* Y-Ni-Ir-Al compound Y3NiIr2Al3 in P-62m: r²SCAN bare Drude plasma energy 3.27 eV, lowest principal unscreened plasma frequency 2.73 eV, lowest plasmon energy 14.98 eV, plasmonic quality factor −ε_1/ε_2 at 633 nm 0.07, percentage of solar radiation absorbed by an opaque slab 40 %, T_vis of a 10 nm film 21 %
* Ti4GeSiN2 in P-6m2: r²SCAN bare Drude plasma energy 5.02 eV, lowest principal unscreened plasma frequency 2.99 eV, lowest plasmon energy 16.30 eV, percentage of solar radiation absorbed by an opaque slab 41 %, T_vis of a 10 nm film 22 %, hyperbolic bandwidth 0.00 eV
* La-Ni-Ga compound LaNiGa3 in I-4m2: r²SCAN bare Drude plasma energy 4.64 eV, lowest principal unscreened plasma frequency 4.52 eV, lowest plasmon energy 13.96 eV, percentage of solar radiation absorbed by an opaque slab 45 %, T_vis of a 10 nm film 23 %, hyperbolic bandwidth 0.00 eV
* Ti5C4N in Immm: r²SCAN bare Drude plasma energy 4.48 eV, lowest principal unscreened plasma frequency 3.95 eV, lowest plasmon energy 12.10 eV, percentage of solar radiation absorbed by an opaque slab 52 %, T_vis of a 10 nm film 28 %, hyperbolic bandwidth 0.00 eV
* yttrium copper phosphide Y2Cu4P5 in I4/mmm: r²SCAN bare Drude plasma energy 4.01 eV, lowest principal unscreened plasma frequency 1.25 eV, lowest plasmon energy 17.84 eV, percentage of solar radiation absorbed by an opaque slab 45 %, T_vis of a 10 nm film 38 %, hyperbolic bandwidth 0.00 eV
* CaMgPtSn in Amm2: r²SCAN bare Drude plasma energy 3.78 eV, lowest principal unscreened plasma frequency 2.90 eV, lowest plasmon energy 12.51 eV, plasmonic quality factor −ε_1/ε_2 at 633 nm 0.07, percentage of solar radiation absorbed by an opaque slab 44 %, T_vis of a 10 nm film 32 %
* InSb2Se in Cm: r2SCAN+rVV10 bare Drude plasma energy 2.66 eV, lowest principal unscreened plasma frequency 2.26 eV, lowest plasmon energy 14.75 eV, percentage of solar radiation absorbed by an opaque slab 45 %, T_vis of a 10 nm film 17 %, hyperbolic bandwidth 0.00 eV
* Y-Sc-Zn compound YScZn10 in Pmmm: r²SCAN bare Drude plasma energy 5.07 eV, lowest principal unscreened plasma frequency 4.78 eV, lowest plasmon energy 12.58 eV, percentage of solar radiation absorbed by an opaque slab 42 %, T_vis of a 10 nm film 20 %, hyperbolic bandwidth 0.00 eV
* Pd-Pt-Au-Bi compound PdPtAuBi in F-43m: r²SCAN bare Drude plasma energy 5.69 eV, lowest plasmon energy 11.25 eV, percentage of solar radiation absorbed by an opaque slab 39 %, T_vis of a 10 nm film 19 %, mean imaginary dielectric constant ε₂ due to interband transitions at wavelengths of 800 to 2500 nm 33
* Sr-Mg-Pd-Sn compound SrMg2Pd2Sn2 in R-3m: r²SCAN bare Drude plasma energy 4.51 eV, lowest principal unscreened plasma frequency 2.19 eV, lowest plasmon energy 12.50 eV, plasmonic quality factor −ε_1/ε_2 at 633 nm 0.97, percentage of solar radiation absorbed by an opaque slab 39 %, T_vis of a 10 nm film 59 %
* Zr4ZnP in P4/mcc: r²SCAN bare Drude plasma energy 3.14 eV, lowest principal unscreened plasma frequency 2.90 eV, lowest plasmon energy 17.29 eV, plasmonic quality factor −ε_1/ε_2 at 633 nm 0.14, percentage of solar radiation absorbed by an opaque slab 40 %, T_vis of a 10 nm film 24 %
* yttrium iron antimonide YFeSb2 in P4/nmm: r²SCAN bare Drude plasma energy 4.30 eV, lowest principal unscreened plasma frequency 1.55 eV, lowest plasmon energy 15.50 eV, percentage of solar radiation absorbed by an opaque slab 47 %, T_vis of a 10 nm film 31 %, hyperbolic bandwidth 0.00 eV
* titanium tungsten germanide Ti4W2Ge5 in Ibam: r²SCAN bare Drude plasma energy 2.39 eV, lowest principal unscreened plasma frequency 1.84 eV, lowest plasmon energy 19.84 eV, percentage of solar radiation absorbed by an opaque slab 45 %, T_vis of a 10 nm film 24 %, hyperbolic bandwidth 0.00 eV
* Ca-La-Au-Ga compound CaLaAuGa in F-43m: r²SCAN bare Drude plasma energy 4.76 eV, lowest plasmon energy 11.37 eV, plasmonic quality factor −ε_1/ε_2 at 633 nm 0.27, percentage of solar radiation absorbed by an opaque slab 39 %, T_vis of a 10 nm film 26 %, mean imaginary dielectric constant ε₂ due to interband transitions at wavelengths of 800 to 2500 nm 24
* Sc-Zr-Ru-Al compound ScZrRuAl in P4mm: r²SCAN bare Drude plasma energy 1.80 eV, lowest principal unscreened plasma frequency 1.73 eV, lowest plasmon energy 13.80 eV, percentage of solar radiation absorbed by an opaque slab 43 %, T_vis of a 10 nm film 14 %, hyperbolic bandwidth 0.00 eV
* Ca-Au-Zn compound CaAu5Zn in I-4m2: r²SCAN bare Drude plasma energy 5.16 eV, lowest principal unscreened plasma frequency 4.78 eV, plasmonic quality factor −ε_1/ε_2 at 633 nm 0.62, percentage of solar radiation absorbed by an opaque slab 31 %, T_vis of a 10 nm film 29 %, hyperbolic bandwidth 0.00 eV